Calculated properties

Crystal & Symmetry & Functional & Result \\
\hline
(015) Si$_{11}$Yb$_8$ surface & Imm2 & r2SCAN+rVV10 & γ$_{surf}$ 1.33 J/m2 \\
ZnAl2Rh2O7 & R3m & DFT-r2SCAN & net spin moment 0.00 μB/atom \\